{"formula": "S2SeTeZn4", "sg": "I-4, no. 82", "xc": "DFT-HSE06", "calculated bandgap [eV]": 2.5}